Computed values

| compound | space group | theory | remark | result |
|---|---|---|---|---|
| Cu5 Sc4 Ti1 | P4/mmm | r2SCAN | - | CIELAB lightness L* 70; a* 5; CIELAB b* 10; C*ab 12 |
| F10 Fr4 Mn3 | I4/mmm | r2SCAN+U | - | atomic volume 18.5 Å³ per atom |
| As4 Cu2 Sc1 Y1 | P4mm | r2SCAN | - | Y 4d electron count per atom (filled states) 2.2; Sc 3d electron count per atom (filled states) 1.9; Sc 3d-band center vs. EF (occupied states) -2.45 eV; Cu 3d electron count per atom (filled states) 9.7; Cu 3d-band center vs. EF (occupied states) -3.09 eV; As 4s electron count per atom (filled states) 1.6 |
| Ra2CeNbO6 | C2/m | r2SCAN+U | - | saturation magnetic polarisation Js 0.070 T |
| Br2 Ca4 N1 P1 | P2/m | HSE06 | - | calculated Eg^dir 2.16 eV; calculated Eg (with SOC) 2.16 eV |
| As3 La1 Mg3 | R-3 | r2SCAN+rVV10 shifted to the HSE06 gap | - | n∞ 2.96; ε_inf 8.77; refractive index at 589 nm 3.66; birefringence Δn at long wavelengths 0.131; birefringence Δn at 589 nm 0.511; direct absorption onset at α = 1 μm⁻¹ 2.17 eV |
| BaTb2PdO5 | P4/mbm | r2SCAN shifted to the HSE06 gap | 4f levels left out | direct absorption onset at α = 1 μm⁻¹ 4.12 eV; calculated blueshift of the absorption onset from the bandgap 0.19 eV; direct absorption onset at α = 10 μm⁻¹ 4.28 eV; direct absorption coefficient at 589 nm 0.00 per μm; ideal solar conversion efficiency of a 0.5 micron thick PV cell without phonon-assisted absorption 0.0 % |
| Li2In2TeS3 | C2 | r2SCAN+rVV10 | - | energy separation ΔE to the next valence band 0.15 eV |
| In1 Pd2 Si1 Sr1 | P4/nmm | r2SCAN | - | elastic constant C11 126 GPa; elastic constant C12 58.1 GPa; elastic constant C13 82.3 GPa; elastic constant C33 121 GPa; elastic constant C44 37.0 GPa; elastic constant C66 26.4 GPa |
| Ca1 In7 Pd2 | I4/mmm | r2SCAN | - | calculated bandgap 0.00 eV |
| Y2Zr2O7 | C2/m | r2SCAN | - | conduction-band effective mass 0.52 m0 |
| Ca2 Np1 O6 Rb2 | C2/m | r2SCAN+U | - | local magnetic moment on Np 1.07 μB |
| Sr3Th2ZrAs6 | C2/m | r2SCAN+rVV10 | - | magnitude of the Zr quadrupole coupling constant 0.548 MHz; highest zero-field quadrupole resonance frequency of the Zr nuclei 0.152 MHz |
| C20H11F2NO2 | P-1 | r2SCAN+rVV10 shifted to the HSE06 gap | - | refractive index for 589 nm light polarised at an angle of 36° to the b-axis 1.55; n(589 nm) at 48° from c 2.11; refractive index for 589 nm light polarised at an angle of 54° to the b-axis 2.38 |
| Hf1 Ir2 La1 Nb1 | I-4m2 | r2SCAN | - | shear modulus 46.3 GPa; modulus of elasticity 126 GPa; Poisson's ratio 0.36; density 12.1 g/cm^3; bulk modulus under hydrostatic loading 148 GPa; elastic anisotropy (universal index) 0.44 |
| Cr1 Sc1 W1 | Imma | r2SCAN | - | average volume of scandium atoms by Bader partitioning 11.4 Å3; average volume of tungsten atoms by Bader partitioning 24.6 Å3; average volume of chromium atoms by Bader partitioning 16.2 Å3 |
| La5SnTe4 | I4/m | r2SCAN+rVV10 | - | La 5d electron count per atom (filled states) 2.1; La 4f electron count per atom (filled states) 0.2; La 4f-band center vs. EF (occupied states) -1.97 eV; Sn 5s electron count per atom (filled states) 1.3; Sn 5s-band center vs. EF (occupied states) -7.06 eV; Sn 5p electron count per atom (filled states) 3.0 |
| NiSnF6 | R-3 | r2SCAN+U | - | electric field gradient Vzz at F 13.9 ×10²¹ V/m²; fluorine electric field gradient (EFG) asymmetry parameter 0.25 |
| Ce1 Li1 S4 Y1 | Imma | r2SCAN + spin-orbit coupling | - | band gap Eg including spin-orbit coupling (r2SCAN) 1.27 eV |
| Ag1 S1 Tl1 | Pnma | r2SCAN | - | energy separation ΔE to the next valence band 0.06 eV |
| Sc2HfAu3 | Cmmm | r2SCAN | - | closest Hf–Au contact distance 2.89 Å; closest Sc–Au contact distance 2.93 Å |
| O12 Sr1 Ti4 Zn3 | Im-3 | r2SCAN | - | avg. Bader charge (Sr) 1.59 e; avg. Bader charge (Zn) 1.38 e; avg. Bader charge (Ti) 2.35 e; avg. Bader charge (O) -1.26 e |
| Rh2 Sc3 Si4 | C2/m | r2SCAN | - | reflectance at a wavelength of 450 nm 48 %; reflectance at a wavelength of 550 nm 49 %; reflectance at a wavelength of 633 nm 51 %; reflectance at a wavelength of 650 nm 51 % |
| Ag1 Pt3 Si4 Y2 | P-4m2 | r2SCAN | - | closest Pt–Si contact distance 2.38 Å; closest Ag–Si contact distance 2.52 Å; closest Y–Si contact distance 3.17 Å |
| strontium telluride | P63/mmc | r2SCAN+rVV10 | - | energy separation ΔE to the next valence band 0.00 eV |
| Ca2Pt4Ge3Sb | P-4m2 | r2SCAN | - | atomic volume 19.8 Å³ per atom |
| Al3 Ca1 La1 O7 | Cmm2 | HSE06 | - | calculated bandgap 6.04 eV |
| MnRu4Al5 | P4/mmm | r2SCAN | - | max. atomic-sphere spin moment ms 3.56 μB |
| Ce1 F1 Se1 | P4/nmm | r2SCAN | - | conduction-band density-of-states effective mass 0.64 m0; effective density of states at the conduction band edge at 300 K 1.3e+19 cm^-3; separation between the lowest conduction band and the next one of the same spin 0.18 eV; mh* 6.0 m0; DOS effective mass m*_DOS (holes) 6.9 m0; effective density of states in the valence band at 300 K 4.6e+20 cm^-3 |
| Ge2 La1 Mg1 Ru2 | P4mm | r2SCAN | - | elastic constant C11 200 GPa; elastic constant C12 65.3 GPa; elastic constant C13 51.7 GPa; elastic constant C33 121 GPa; elastic constant C44 26.8 GPa; elastic constant C66 84.5 GPa |
| Br12 In4 Ti3 | Cm | r2SCAN+U+rVV10 shifted to the HSE06 gap | - | n∞ 2.21; ε_inf 4.90; refractive index at 589 nm 2.13; birefringence Δn at long wavelengths 0.187; birefringence Δn at 589 nm 0.485; direct absorption onset at α = 1 μm⁻¹ 1.78 eV |
| Ir1 La4 Sn1 | C2/c | r2SCAN | - | calculated bandgap 0.00 eV |